Calculated properties

r2SCAN+rVV10 run on HfTi2WO8 [Imm2] finished: net magnetization = 0.17 μB per atom
WC run on La2RuVO6 [P4/mmm], at 5 GPa (remark: doubtful) finished: net magnetization = 0.11 μB per atom
DFT (PBEsol) run on K4CuCrS4 [I222, No. 23] finished: net magnetization = 0.30 μB per atom
DFT (PBE) run on Mn2SbPb [P-6m2, No. 187] finished: net magnetization = 1.63 μB per atom
r2SCAN meta-GGA run on Cu2Co3Ni3 [P-4m2] finished: net magnetization = 0.93 μB per atom
DFT (PBEsol) run on B2 FeCo finished: net magnetization = 2.25 μB per atom; vs experiment: saturation moment per atom = 2.4 μB (nearly complete atomic order)
PBE+U run on YPb2Mn3O8 [P4/mmm, No. 123] finished: net magnetization = 0.86 μB per atom
DFT (PBEsol) run on MgMnOSe [Pm], +2% biaxial strain in the (010) plane finished: net magnetization = 0.00 μB per atom